Calculations on Fe1 Pd3 (space group I4/mmm, tetragonal) with DFT-PBEsol yield a longitudinal speed of sound in a polycrystal of 5.165 km/s, a transverse speed of sound in a polycrystal of 2.566 km/s and an elastic Debye temperature of 355.7 K.

With TASK, we obtain for Ge1 O4 Zr1 (space group Cmmm, orthorhombic) (-2.25% uniaxial deformation along [100]) a calculated band gap of 2.81 eV.

Calculations on Fe1 Ni3 (space group P4/mmm, tetragonal) (using the FePt3 cell parameters) with PBEsol+SOC yield a net magnetic moment of 0.14 μB per atom. Experimentally, unstrained Fe1 Ni3 (Cu3Au type, Pm-3m) has a saturation moment per atom of 1.2 μB (ordered, approximate).

With r²SCAN+SOC, we obtain for ordered LaSb0.2P0.8 (space group Immm, orthorhombic) a formation energy of -1.74 eV per atom.